Q: What does PET-OMat-S (machine-learned potential) give for cubic Ti3Sn in Pm-3m, cubic (under biaxial strain of -0.8% in the (001) plane)?
A: The cell volume per atom is 18.0 A^3/atom.

Task: estimate the r2SCAN meta-GGA result for cubic CoAl2 in Fm-3m, cubic.
Answer: cell volume per atom 14.7 A^3/atom